We ran Boltzmann equation in PET-MAD, on a structure that the potential relaxed and DFT didn't on hexagonal Ba<sub>3</sub>AlN<sub>3</sub> in P6<sub>3</sub>/m (temperature: 300) and found that its share of the lattice thermal conductivity that is tunnelling between modes at 300 K by the Boltzmann equation in a learned potential is 10.04 %, its share of the heat-carrying phonons' scattering that is by four-phonon collisions at 300 K by the Boltzmann equation in a learned potential is 13.9 %, its free path beyond which half of the heat is carried at 300 K by the Boltzmann equation in a learned potential is 17.1 nm, its lattice thermal conductivity along a at 300 K by the Boltzmann equation in a learned potential is 1.60 W/(m K), its lattice thermal conductivity along b at 300 K by the Boltzmann equation in a learned potential is 1.60 W/(m K) and its lattice thermal conductivity along c at 300 K by the Boltzmann equation in a learned potential is 2.91 W/(m K).
We ran Boltzmann equation in PET-MAD, on a structure that the potential relaxed and DFT didn't on MgV2O6 in C2/m (temperature: 300) and found that its share of the lattice thermal conductivity that is tunnelling between modes at 300 K by the Boltzmann equation in a learned potential is 12.33 %, its share of the heat-carrying phonons' scattering that is by four-phonon collisions at 300 K by the Boltzmann equation in a learned potential is 9.8 %, its free path beyond which half of the heat is carried at 300 K by the Boltzmann equation in a learned potential is 5.1 nm, its lattice thermal conductivity along a at 300 K by the Boltzmann equation in a learned potential is 4.05 W/(m K), its lattice thermal conductivity along b at 300 K by the Boltzmann equation in a learned potential is 6.21 W/(m K) and its lattice thermal conductivity along c at 300 K by the Boltzmann equation in a learned potential is 3.98 W/(m K).
When orthorhombic CaSnO<sub>3</sub> in Pnma (temperature: 300) is calculated with Boltzmann equation in PET-MAD, on a structure that the potential relaxed and DFT didn't, the share of the lattice thermal conductivity that is tunnelling between modes at 300 K by the Boltzmann equation in a learned potential is 7.25 %, the share of the heat-carrying phonons' scattering that is by four-phonon collisions at 300 K by the Boltzmann equation in a learned potential is 10.2 %, the free path beyond which half of the heat is carried at 300 K by the Boltzmann equation in a learned potential is 25.6 nm, the lattice thermal conductivity along a at 300 K by the Boltzmann equation in a learned potential is 5.98 W/(m K), the lattice thermal conductivity along b at 300 K by the Boltzmann equation in a learned potential is 7.10 W/(m K) and the lattice thermal conductivity along c at 300 K by the Boltzmann equation in a learned potential is 7.61 W/(m K). In experiments on CaSnO3 (Pnma), the thermal conductivity is 0.0302 W/(cm K) (ceramic, 317.9 K, sample density 5.08 g/cm3, water absorption 0.57%, longitudinal heat flow) and the thermal conductivity is 0.0327 W/(cm K) (318.7 K, specimen density 5.08 g/cm3, 0.57% water absorption).
We ran Boltzmann equation in PET-OMat, on a structure that the potential relaxed and DFT didn't on monoclinic CeHf<sub>7</sub>O<sub>16</sub> in P2 (temperature: 300) and found that its share of the lattice thermal conductivity that is tunnelling between modes at 300 K by the Boltzmann equation in a learned potential is 9.04 %, its share of the heat-carrying phonons' scattering that is by four-phonon collisions at 300 K by the Boltzmann equation in a learned potential is 3.6 %, its free path beyond which half of the heat is carried at 300 K by the Boltzmann equation in a learned potential is 34.3 nm, its lattice thermal conductivity along a at 300 K by the Boltzmann equation in a learned potential is 7.10 W/(m K), its lattice thermal conductivity along b at 300 K by the Boltzmann equation in a learned potential is 3.93 W/(m K) and its lattice thermal conductivity along c at 300 K by the Boltzmann equation in a learned potential is 7.70 W/(m K).